* reaction CH2NH2* → CH2* + NH2* on Si/Ti-terminated C54-TiSi2(131) (axes a < b < c): RPBE//rev-vdW-DF2 (remark: not checked against measurements) reaction energy with each species adsorbed separately -0.60 eV
* ZrO2 (polar orthorhombic, No. 29) doped with Y and Nb on 6.25% and 6.25% of the cation sites respectively, cell relaxed to zero stress, single Zr28Y2Nb2O64 SQS, lowest-energy polarization inversion path found with no imposed uniformity, 32 f.u.: PBEsol (remark: not checked against measurements; its saddle is one of uniform reversal) ferroelectric switching energy barrier 28.3 meV per formula unit
* silicon carbide in P63mc, #186, Bi substituting for Si at the (0001) stacking fault, (4,1) in Zhdanov notation,, polytype 4H, Zhdanov numbers along the outward normal of the Si face, net charge +1: r2SCAN (VASP) (remark: not checked against measurements; uncertain by about 0.005 eV from the potential step across the fault) segregation energy (on the site nearest the fault plane, negative if bound, from the bulk's hexagonal site, from the side of the polar fault on which the guest's energy is lower) 0.145 eV, segregation energy (on the lowest site near the fault, negative if bound, from the bulk's hexagonal site, from the side of the polar fault on which the guest's energy is lower) 0.070 eV
* zinc-blende-type GaN alloyed with Y at a cation fraction of 16.7%, zero external stress, random alloy modelled by one Ga40Y8N48 SQS: r2SCAN+rVV10 mean net Bader charge of Ga 1.62 e, mean net Bader charge of Y 1.97 e, mean net Bader charge of N -1.68 e
* interstitial H in non-crystalline In-Zn oxide of metal ratio In:Zn = 5:1, per-site values, averaged: HSE06 (remark: a learned potential made the glass; not checked against measurements; the RPA puts such levels lower in energy) energy below the CB edge at which the +1 and -1 charge states have equal formation energies (only the hydride counted for -1) -1.40 eV
* tantalum in Im-3m, #229, surface step with line direction [1-10] on the (110) plane, non-reconstructed, one atomic layer in height: r2SCAN+rVV10 on rescaled PBEsol geometries (remark: this method missed its lab check; run without spin, though a magnetic state lies lower) ratio of this step's formation energy per unit length to that of the step along [001] 1.48, isolated-step energy per unit length (extrapolated from terrace widths of 4.9 to 14.8 Å) 204.0 meV/Å
* LaScO3 perovskite, (110)-oriented film under 0% biaxial strain, space group P-1: HSE06 on r2SCAN+rVV10 geometries (remark: not checked against measurements) calculated bandgap energy 5.84 eV
* ruthenium in Fm-3m, #225, Cu solute atom at an Ru lattice site, coherent TB on (111),: r²SCAN (remark: not checked against measurements; the reference site may not be converged) segregation energy at the site closest to the fault plane (negative = bound) 0.107 eV, E_seg at the most stable site near the fault, negative for binding -0.083 eV
* gaseous Sc(NCO)3⁻, doublet, anion of: tris(isocyanato)scandium: ωB97X-D3(BJ) distance from the scandium centre to a ligand nitrogen atom 2.103 angstrom, N–Sc–N angle 120 degrees
* gas-phase dissociative ionization e⁻ + HfCl(OMe)2 → Hf(OMe)2⁺ + Cl + 2 e⁻: r2SCAN-D4//ωB97X-D3(BJ) (remark: not checked against measurements) thermochemical threshold at 0 K 11.36 eV
* tetragonal zirconia, substitutional beryllium on the zirconium site, chemical potentials referenced to the elemental phases: rev-vdW-DF2 with HSE06 band edges (remark: not checked against measurements) defect formation energy at mid-gap 5.30 eV, lowest-formation-energy charge state at midgap -2 e
* amorphous InGaZnO4, O atom (bonded to 3 In; 3.29 Å from the defect) at an O vacancy (charge 0; the missing O was bonded to 1 In and 3 Ga; nearest metals Ga at 1.8 Å, Ga at 2.3 Å, Ga at 2.3 Å, In at 2.4 Å and Ga at 3.6 Å): LAK on r2SCAN geometries (remark: such values missed their lab check; a learned potential made the glass; it may ionize in a larger cell) ¹⁷O QCC (C_Q) 3.85 MHz